According to RPBE-D3(0) on r2SCAN+rVV10 geometries, one B atom on free-standing monolayer h-BN with a 21.8° tilt boundary of pentagons and heptagons, with B-B bonds (the two faces of the relaxed defect are inequivalent, one labelled upper) (remark: r2SCAN+rVV10 missed the one such barrier measured; bonds of the sheet break open; the top is no saddle, but the path's highest minimum; changing places with one of the sheet's atoms may be far easier; partly strain, at r2SCAN+rVV10's lattice constant) has a ΔE from the free atom to the saddle point for through-sheet diffusion of -1.95 eV and a saddle-point energy for passage through the sheet, relative to the pristine-sheet adatom of -1.38 eV.
According to r2SCAN+rVV10, one Re atom on a substrate-free 1H-MoSe2 single layer with an isolated Se vacancy in the upper atomic plane of Se (remark: this method missed its lab check; the top is a crossing of two electronic states) has an energy at the top of the pass-through barrier, relative to the atom far from the sheet of -1.21 eV, an energy at the through-sheet saddle point with respect to bulk rhenium of 6.75 eV and a saddle-point energy for permeation through the sheet, relative to an adatom on the pristine sheet of 0.10 eV.
At the RPBE on r2SCAN+rVV10 geometries level, Y single atom + 2 V_Se2 (adjacent columns) in free-standing 1H-MoSe2 monolayer (remark: the same calculation in r2SCAN+rVV10 missed its lab check; the highest hop lies on one face, not in the crossing) shows an energy at the top of the pass-through barrier, relative to the atom far from the sheet of -4.34 eV and a saddle-point energy for permeation through the sheet, relative to an adatom on the pristine sheet of -2.94 eV.
According to rev-vdW-DF2 on r2SCAN+rVV10 geometries, Zr single atom + V_S(top) in free-standing 1T-HfS2 monolayer (remark: the same calculation in r2SCAN+rVV10 missed its lab check; may not be converged) has an energy at the top of the pass-through barrier, relative to the atom far from the sheet of -3.41 eV and a saddle-point energy for permeation through the sheet, relative to an adatom on the pristine sheet of 1.98 eV.
According to r2SCAN+rVV10, a single F atom on free-standing monolayer h-BN with a four-atom hole (one N and its three neighbours) whose 6 edge atoms are each terminated by one H (remark: not checked against measurements; roughly relaxed, and needn't be a minimum or a saddle) has an energy with respect to the isolated atom, constrained at the neck of the widest channel of -1.85 eV.
At the RPBE-D3(0) on r2SCAN+rVV10 geometries level, one H atom on a free-standing h-BN sheet, one layer thick, with a Stone–Wales bond-rotation defect (the two faces of the relaxed defect are inequivalent, one labelled upper) (remark: r2SCAN+rVV10 missed the one such barrier measured; the atom heals the defect; partly strain, at r2SCAN+rVV10's lattice constant) shows a ΔE from the free atom to the saddle point for through-sheet diffusion of 0.40 eV, an energy relative to ½ H2 at the transition state for passing through of 2.68 eV and a saddle-point energy for passage through the sheet, relative to the pristine-sheet adatom of 0.45 eV.
According to HSE06-D3(BJ) on r2SCAN+rVV10 geometries, a single B atom on free-standing monolayer 1H-MoS2 with two S vacancies, one per face, as close together as possible (remark: r2SCAN+rVV10 missed the one such barrier measured; bonds of the sheet break open; partly strain, at r2SCAN+rVV10's lattice constant) has a ΔE from the free atom to the saddle point for through-sheet diffusion of -5.30 eV and a saddle-point energy for passage through the sheet, relative to the pristine-sheet adatom of -2.34 eV.
At the HSE06-D3(BJ) on r2SCAN+rVV10 geometries level, one O atom on free-standing graphene with a divacancy whose 4 rim atoms are replaced by O (remark: r2SCAN+rVV10 missed the one such barrier measured; bonds of the sheet break open; changing places with one of the sheet's atoms may be far easier; changing places with one of the sheet's atoms is probably far easier; partly strain, at r2SCAN+rVV10's lattice constant) shows a ΔE from the free atom to the saddle point for through-sheet diffusion of -1.48 eV, an energy relative to ½ O2 at the transition state for passing through of 1.20 eV and a saddle-point energy for passage through the sheet, relative to the pristine-sheet adatom of 0.12 eV.
According to HSE06-D3(BJ) on r2SCAN+rVV10 geometries, one Br atom on free-standing pristine monolayer 1H-MoS2 (remark: r2SCAN+rVV10 missed the one such barrier measured; bonds of the sheet break open; new bonds form within the sheet; the top may be in a higher spin state; partly strain, at r2SCAN+rVV10's lattice constant) has a ΔE from the free atom to the saddle point for through-sheet diffusion of 7.47 eV and an energy relative to ½ Br2 at the transition state for passing through of 8.62 eV.
According to rev-vdW-DF2 on r2SCAN+rVV10 geometries, Cs single atom + V_Se(top) in free-standing 1T-HfSe2 monolayer (remark: the same calculation in r2SCAN+rVV10 missed its lab check; may not be converged) has an energy at the top of the pass-through barrier, relative to the atom far from the sheet of 2.84 eV and a saddle-point energy for permeation through the sheet, relative to an adatom on the pristine sheet of 5.54 eV.
According to r2SCAN+rVV10, Mo single atom + 2 V_S2 (adjacent columns) in free-standing 1H-MoS2 monolayer (remark: this method missed its lab check) has an energy at the top of the pass-through barrier, relative to the atom far from the sheet of -3.17 eV, an energy at the through-sheet saddle point with respect to bulk molybdenum of 2.82 eV and a saddle-point energy for permeation through the sheet, relative to an adatom on the pristine sheet of -1.99 eV.
At the rev-vdW-DF2 on r2SCAN+rVV10 geometries level, an isolated C atom on suspended pristine monolayer h-BN (remark: r2SCAN+rVV10 missed the one such barrier measured; bonds of the sheet break open; partly strain, at r2SCAN+rVV10's lattice constant) shows a ΔE from the free atom to the saddle point for through-sheet diffusion of 0.46 eV.
According to RPBE on r2SCAN+rVV10 geometries, single Ga atom on freestanding monolayer 1H-MoTe2 with a V_Mo defect (remark: the same calculation in r2SCAN+rVV10 missed its lab check; the highest hop lies on one face, not in the crossing) has an energy at the top of the pass-through barrier, relative to the atom far from the sheet of -1.46 eV and a saddle-point energy for permeation through the sheet, relative to an adatom on the pristine sheet of -0.70 eV.
At the rev-vdW-DF2 on r2SCAN+rVV10 geometries level, one Cd atom on free-standing pristine monolayer 1T-HfS2 (remark: the same calculation in r2SCAN+rVV10 missed its lab check; may not be converged) shows an energy at the top of the pass-through barrier, relative to the atom far from the sheet of 4.53 eV.
At the r2SCAN+rVV10 level, one F atom on free-standing graphene with a six-atom hole (one ring) whose 6 rim atoms each carry one F (remark: r2SCAN+rVV10 missed the one such barrier measured; changing places with one of the sheet's atoms may be far easier; changing places with one of the sheet's atoms is probably far easier) shows a ΔE from the free atom to the saddle point for through-sheet diffusion of 0.20 eV, an energy relative to ½ F2 at the transition state for passing through of 1.05 eV and a saddle-point energy for passage through the sheet, relative to the pristine-sheet adatom of 1.72 eV.
According to HSE06-D3(BJ) on r2SCAN+rVV10 geometries, one S atom on free-standing graphene with a six-atom hole (one ring) whose 6 rim atoms each carry one F (remark: r2SCAN+rVV10 missed the one such barrier measured; partly strain, at r2SCAN+rVV10's lattice constant) has a ΔE from the free atom to the saddle point for through-sheet diffusion of 1.07 eV and a saddle-point energy for passage through the sheet, relative to the pristine-sheet adatom of 1.61 eV.
According to rev-vdW-DF2 on r2SCAN+rVV10 geometries, one B atom on free-standing pristine monolayer 1H-WSe2 (remark: r2SCAN+rVV10 missed the one such barrier measured; bonds of the sheet break open; the top is no saddle, but the path's highest minimum; partly strain, at r2SCAN+rVV10's lattice constant) has a ΔE from the free atom to the saddle point for through-sheet diffusion of -2.10 eV.
At the r2SCAN+rVV10 level, Co single atom + 2 V_Se2 (adjacent columns) in free-standing 1H-MoSe2 monolayer (remark: this method missed its lab check; the path didn't fully converge) shows an energy at the top of the pass-through barrier, relative to the atom far from the sheet of -3.37 eV, an energy at the through-sheet saddle point with respect to bulk cobalt of 1.53 eV and a saddle-point energy for permeation through the sheet, relative to an adatom on the pristine sheet of -1.36 eV.